Simulation summary

We ran HSE06-D3(BJ)//r2SCAN+rVV10 on the reaction O-[C4H12NSi]* + Hf(NMe2)4 → O-Hf(NMe2)3* + [C4H12NSi]NMe2 (Hf(NMe2)4 = tetrakis(dimethylamido)hafnium) at a full inhibitor layer of bis(dimethylamino)dimethylsilane (bound by SiMe2(NMe2)2 + H* → SiC4H12N* + C2H7N; 1.7 per nm²) on amorphous HfO2 with 6.7 OH per nm² (1.19 nm² cell) (remark: not checked against measurements; one patch of a glass that a learned potential made; other bonds change too) and found that its reaction energy (from the separated reactants to the adsorbed products) is 0.09 eV and its reaction energy (from the separated reactants to the separated products) is -0.43 eV.
When the reaction CpH* → (Cp)* + H* on Al-terminated Al3Ta(110) is calculated with optB88-vdW//rev-vdW-DF2 (remark: not checked against measurements), the reaction energy (each species adsorbed separately) is -0.12 eV.
When the reaction MoCl5 → MoCl4* + Cl* (dissociative adsorption) on clean (110) surface of Mo (lateral cell area of 1.12 nm²) is calculated with rev-vdW-DF2//r2SCAN+rVV10 (remark: not checked against measurements), the reaction energy (from the separated reactants to the product, at the best site found) is -7.68 eV.
When the reaction Rh(hfac)* + O* → Rh* + CF3C(O)2CHC(CF3)O* on Rh(211) (hfac: hexafluoroacetylacetonate) is calculated with optB88-vdW//rev-vdW-DF2 (remark: this method puts whole depositions too far uphill), the reaction energy (each species adsorbed separately) is 0.93 eV.
We ran rev-vdW-DF2 on r2SCAN+rVV10 geometries on the reaction Si-Si + H2 → Si-H + H-Si of one molecule with one Si-Si bond in amorphous Si40C44H60 (SiC:H, [H] = 42 at.%) (lowest of all such bonds tested) (remark: the same calculation in r2SCAN+rVV10 missed its lab check on reaction energies; the glass is a bond-switching model) and found that its reaction energy (from the free gas and the empty glass, negative if favourable) is -0.63 eV.
We ran rev-vdW-DF2 on the reaction Mo(NH)F5* → Mo(NH)F4* + F* on Mo/N-terminated β-Mo2N(001) (remark: this method puts whole depositions too far uphill) and found that its reaction energy (each species adsorbed separately) is -2.21 eV.
We ran HSE06-D3(BJ)//r2SCAN+rVV10 on the reaction NH2* + aniline → NHPh* + NH3 (surface group's replacement) on amorphous Si2N2O with 1.7 NH2, 3.4 OH and 3.4 NH per nm² (lateral cell size 1.18 nm²) (remark: not checked against measurements; its edge-sharing tetrahedra may be unusually reactive; one patch of a glass that a learned potential made) and found that its reaction energy (from the separated reactants to the separated products) is -0.29 eV, its reaction energy (from the separated reactants to the adsorbed products, before desorption) is -0.70 eV and its desorption energy of the gaseous product is 0.41 eV.
When cyclo[CCHCHCHCH](ad) → CHCHCHCHC(ad) on PtSi(011) (Si-terminated, axes b < a < c) is calculated with rev-vdW-DF2 (remark: not checked against measurements; the surface itself rearranges), the reaction energy (each species adsorbed separately) is 0.69 eV.
When the reaction Co(Me-amd)2* + H* → Co(Me-amd)* + HMe-amd* on Si-terminated CoSi2(111) (HMe-amd: N,N'-dimethylacetamidine, Me-amd: N,N'-dimethylacetamidinate) is calculated with optB88-vdW//rev-vdW-DF2 (remark: this method puts whole depositions too far uphill), the reaction energy (each species adsorbed separately) is -0.70 eV.
We ran optB88-vdW//r2SCAN+rVV10 on the reaction HfCl4 → HfCl3* + Cl* at a full inhibitor layer of butylphosphonic acid (bound by BuPO3H2 → PC4H10O3* + ½ H2; 5.7 per nm²), less one molecule per cell, on bare ruthenium(0001) (slab cell with a surface area of 1.57 nm²) (remark: not checked against measurements; the inhibitors move aside, over an unknown barrier; the reference layer relaxed to a lower form) and found that its reaction energy (from the separated reactants to the adsorbed products) is -1.52 eV.
We ran rev-vdW-DF2 on IrCl(CO)* → IrCl* + CO* on Si-terminated IrSi(011) (lattice parameters b < a < c) (remark: this method puts whole depositions too far uphill) and found that its reaction energy (each species adsorbed separately) is 0.60 eV.
When the bond-breaking step that turns adsorbed Hf(NH)I into adsorbed Hf(NH) plus iodine adatom on Hf/N-terminated HfN(100) is calculated with optB88-vdW//rev-vdW-DF2 (remark: this method puts whole depositions too far uphill; the program warned about an electronic state), the reaction energy (each species adsorbed separately) is 0.71 eV.
When the reaction B2* → 2 B* on Ni-terminated δ-Ni2Si(100) (axes b < a < c) is calculated with optB88-vdW//rev-vdW-DF2 (remark: not checked against measurements), the reaction energy (each species adsorbed separately) is 0.15 eV.
We ran r2SCAN+rVV10//rev-vdW-DF2 on RuSi(110) (CsCl type, Ru/Si-terminated): cyclo[CH(SiH)CHCHCHCH]* → cyclo[CH(Si)CHCHCHCH]* + H* (remark: not checked against measurements) and found that its reaction energy (each species adsorbed separately) is 0.40 eV.
When the reaction C2H2(g) → C2H2* (addition to dangling bonds; one C atom bonds to each site) at two top atoms that surface each other across a trough (bare Si and bare C) on 4H-SiC (11-20) surface with the remaining sites H-covered (lateral cell area of 1.07 nm²) is calculated with rev-vdW-DF2//r2SCAN+rVV10 (remark: not checked against measurements), the reaction energy (from the separated reactants to the product) is -4.60 eV.
We ran optB88-vdW//rev-vdW-DF2 on CpH(ads) → Cp(ads) + H(ads) on Ir(111) (remark: not checked against measurements) and found that its reaction energy (each species adsorbed separately) is -0.29 eV.